At the PET-MAD-S 1.6 (machine-learned potential) level, rhombohedral Sc₂GaP [R3̄m, No. 166] shows a lowest Γ-point phonon frequency excluding acoustic modes (imaginary reported as negative) of 124.9 cm⁻¹. According to r2SCAN+D3(BJ)-ATM, orthorhombic In₂Ga₄AlP₇ [Imm2, No. 44] (+2% [100] uniaxial strain) has a calculated minimum direct band gap of 1.427 eV. At the MACE-MPA-0 (machine-learned potential) level, tetragonal CaPdAl₆ [P4/mmm, No. 123] ((001) biaxial strain, ε∥ = -2.4%, ε⊥ = 0) (remark: without LO-TO splitting) shows a maximum zone-center phonon frequency (no LO-TO splitting) of 402 cm⁻¹. According to MACE-MPA-0 (machine-learned potential), tetragonal AgMn₂GaTe₄ [I4̄2m, No. 121] (same cell size and shape as AgZn₂GaTe₄) (remark: without LO-TO splitting) has a maximum zone-center phonon frequency (no LO-TO splitting) of 190 cm⁻¹.